rubidium dibromoiodate (P63/mmc) was studied in BEEF-vdW (remark: doubtful: it relaxed to a cell whose proportions differ from the given one's by over 8%), where its hole mass (harmonic mean over directions) equals 2.406 m_e, its elastic constant C11 equals 7.29 GPa, its elastic constant C12 equals 5.28 GPa, its elastic constant C13 equals 8.04 GPa and its elastic constant C33 equals 19.00 GPa.
Sn6STe5 (C2/m) was studied in PBEsol, where its formation energy equals -0.31 eV/atom.
Within PET-MAD-S 1.6 (machine-learned potential), In3AlP2Sb2 (Pmm2) is found to have a volume of 28.6 Å³/atom.
Within M06-SX, Be2SnSiP4 (I-4) ((001) biaxial strain, ε = +1%) is found to have a calculated band gap of 1.84 eV.
Pb2CdI6 (P-31m) ((0001) biaxial strain, ε = -1.5%) was studied in rVV10, where its lowest optical phonon at the zone centre (negative if imaginary) equals 18.22 cm⁻¹.
Within GAM, costibite cobalt sulfoantimonide (Pmn21) is found to have a calculated band gap of 0.00 eV. As measured, CoSbS (phase not stated) has a band gap of 0.69 eV (from high-temperature resistivity, resistivity Arrhenius fit).
Ca3Ta2O8 (C2/m) (fixed Ca3V2O8 cell) was studied in HSE06, where its calculated band gap equals 5.79 eV.
Within PET-MAD-S 1.6 (machine-learned potential), IrRhZnAl (F-43m) is found to have a longitudinal speed of sound in a polycrystal of 5.350 km/s, a transverse speed of sound in a polycrystal of 3.017 km/s and an elastic Debye temperature of 421.0 K.